[r2SCAN meta-GGA] MnMgSe₂ in P4/nmm, superlattice, 4/4 stacking (remark: not the ground state): mean atomic volume = 20.4 Å³ per atom
[rMS-RPBEl] Sr2LiCuP2 in Pmm2, 2 + 2 superlattice: ΔEf = -0.84 eV per atom
[r2SCAN meta-GGA] Ru₃Ti₂Sb₂ in R3m: mean atomic volume = 16.8 Å³ per atom
[HSE06 hybrid DFT] SnGaPtBaGe in Aem2, superlattice, 1/1 stacking: ΔEf = -0.73 eV per atom
[optB88-vdW] ordered HfRuSi₀.₅Ge₀.₅ in P6̄m2, superlattice, 1/1 stacking: mean atomic volume = 16.6 Å³ per atom
[mTASK] ordered ZnS₀.₅Se₀.₂₅Te₀.₂₅ in I4̄: median photon energy of the optical transitions = 7.220 eV
[PBEsol+DMFT] RuCoFeGe in R3̄m, superlattice, 2/2 stacking: theoretical Eg = 0.00 eV
[DFT (PBEsol)] Ba4ZnCd in P4/nmm, 2 + 2 superlattice: mean atomic volume = 41.7 Å³ per atom